r2SCAN meta-GGA run on Al3Ta5B in P6_3/mcm, (11-20) face finished: WF = 4.66 eV
r²SCAN+rVV10 run on Nb2TiC3 in P-3m1 finished: cell volume per atom = 10.8 Å³/atom
isotropic Eliashberg theory in PBEsol run on TcHfB2 in Pnma finished: superconducting transition temperature from isotropic Eliashberg theory = 0.5 K
r²SCAN+U run on 12R-Mn3CeBa4O12 finished: density ρ = 6.19 g cm⁻³, decomposition energy (negative if stable) = -9 meV per atom
r2SCAN meta-GGA run on Ti5HfN4 in C2/m finished: net magnetization = 0.00 μB per atom
r2SCAN meta-GGA run on Ni2Sc6N in P2_1/c finished: density ρ = 4.12 g cm⁻³, decomposition energy (negative if stable) = 21 meV per atom, cohesive energy = 4.95 eV atom⁻¹, DOS at the Fermi level = 1.06 per eV per atom
r²SCAN+rVV10 run on Al2Ag2Te3Se in C2 finished: E_form = -0.47 eV atom⁻¹
Boltzmann equation in PBEsol run on InAgTeSe in I2_12_12_1, temperature: 300 finished: average fractional linewidth Γ/ω at T = 300 K from the phonon BTE with PBEsol force constants = 4.86 %, fraction of lattice thermal conductivity due to wave-like tunneling at 300 K from the Boltzmann transport equation with PBEsol = 6.23 %
HSE06 hybrid DFT run on Ba2MgB2O6 in R-3m finished: calculated E_g^dir = 6.55 eV, density ρ = 5.03 g cm⁻³, decomposition energy (negative if stable) = -13 meV per atom
the Bethe-Salpeter equation (on r²SCAN's bands, from G0W0's gap) run on ScRbF4 in Cmcm finished: calculated lowest dipole-allowed excitonic transition energy (using the G_0W_0 gap) = 8.60 eV
r2SCAN meta-GGA run on LaMg3Ga2 in C2/m, (100) surface finished: surface energy σ = 0.99 J/m²
HSE06+D3 run on Cd2OTe in I-42d, temperature: 300 finished: HSE06 κ_ph(300 K) along the crystallographic c axis from the Peierls–Boltzmann equation = 2.03 W/(m K)
the Boltzmann equation for a metal (r²SCAN, scaled by Ziman's formula, with PBEsol's spin-orbit correction) run on Pb2Pd3P in P4_132, spin-orbit: if heavy finished: resistivity due to phonon scattering at 77 K, calculated with Ziman's formula = 32.62 micro-ohm cm
r2SCAN meta-GGA run on TiTa3B8 in P6/mmm finished: G-modulus = 227.8 GPa, modulus of elasticity in tension = 546 GPa
r2SCAN meta-GGA run on Cu3Na3P2 in R-3m finished: G-modulus = 22 GPa, modulus of elasticity in tension = 56 GPa
r2SCAN meta-GGA run on Fe8MnTa3 in R3m, (02-21) face finished: surface energy σ = 2.85 J/m²
r2SCAN meta-GGA run on Zr8C3N2 in R-3m finished: density ρ = 6.52 g cm⁻³, decomposition energy (negative if stable) = 13 meV per atom, cohesive energy = 7.15 eV atom⁻¹, DOS at the Fermi level = 0.43 per eV per atom
r2SCAN meta-GGA run on Nb2Fe3Al in P63/mmc finished: density ρ = 7.60 g cm⁻³, decomposition energy (negative if stable) = -30 meV per atom, cohesive energy = 5.27 eV atom⁻¹, DOS at the Fermi level = 0.84 per eV per atom
r2SCAN meta-GGA run on Th3P4-type Ce3S4 finished: net magnetization = 0.57 μB per atom
r2SCAN meta-GGA run on ZnSe in P63mc, (11-20) surface finished: surface energy σ = 0.41 J/m² [experiment: ZnSe (F-43m): surface energy 0.6 J/m² ((110) face, fracture energy, fracture experiments)]
r²SCAN, of the electrons alone, at long wavelengths run on trisodium thioantimonite in P2_13 finished: birefringence = 0.000, refractive index = 2.168
r²SCAN+U run on Fe4CoBi5O15 in P1 finished: net magnetization = 0.00 μB per atom
strained cells' levels (r²SCAN, without spin-orbit coupling) run on SnZrO4 in P2/c, temperature: 900, bands: hse06, carriers: holes, doping: 19 finished: hole deformation potential = 2.1 eV
AMSET without the carriers' screening of phonons (r²SCAN's bands fitted to HSE06's, with spin-orbit coupling) run on Sr3P14 in P2_1/c finished: AMSET-calculated electron mobility μ_e at 600 K = 4 cm² V⁻¹ s⁻¹, n-type PF_max at 600 K calculated with AMSET = 7.2 μW/(cm K²), Seebeck coefficient calculated with AMSET at 600 K and an electron concentration of 10¹⁹ cm⁻³ = -503 μV K⁻¹, peak n-type ZT at 600 K with an assumed lattice thermal conductivity = 0.38, AMSET electron mobility along the second-best axis at 600 K = 3 cm² V⁻¹ s⁻¹, electron POP scattering rate at 600 K (undoped crystal) = 362.5 per ps